S diffusing along the (20$\bar{2}$1)[1$\bar{2}$10] STGB of hcp Ru
functional: r2SCAN
remark: this method missed its lab check
activation energy for migration of the S–vacancy pair on Ru sites along [1$\bar{2}$10]: 1.75 eV
activation energy for migration of the S–vacancy pair on Ru sites along [10$\bar{1}$$\bar{4}$]: 3.44 eV
E$_{m}$(S_i) along [1$\bar{2}$10], interstitial or interstitialcy: 1.21 eV
E$_{m}$(S_i) along [10$\bar{1}$$\bar{4}$], interstitial or interstitialcy: 3.32 eV